Calculated properties

At the transition-state theory on rev-vdW-DF2//r²SCAN+rVV10 (no better than guessing on published processes) level, the initial uptake of MoO2Cl2 with no inhibitor on Ru(0001), with a quarter layer of O in hcp hollows (2×2) versus amorphous HfO2 with 6.7 OH per nm² (p$_{precursor}$ = 10 Pa) (remark: this method missed its lab check on sticking probabilities; first steps on ideal surfaces, not a film's selectivity; one patch of a glass that a learned potential made; the limits are for a further step that takes 1 s or no time; this approach missed its lab check on selectivity; uptake on O-covered Ru may be too high) shows a lower limit of log10 of the uptake rate on O-covered Ru over that on HfO2 (550 °C) of -1.6 and a upper limit of log10 of the uptake rate on O-covered Ru over that on HfO2 (550 °C) of 0.4.